First-principles data

When MnSb2 in Pnnm, orthorhombic is calculated with PBEsol (remark: without LO-TO splitting), the highest optical phonon frequency at Γ is 303 cm^-1.

When Br5ClCs2Sn in I4mm, tetragonal is calculated with PET-OMAD-S+D3(BJ) (machine-learned potential), the Voigt–Reuss–Hill shear modulus is 10.03 GPa, the Hill-averaged Young's modulus is 25.13 GPa, the elastic constant C11 is 33.18 GPa, the elastic constant C12 is 6.15 GPa, the elastic constant C13 is 12.08 GPa and the elastic constant C33 is 25.68 GPa.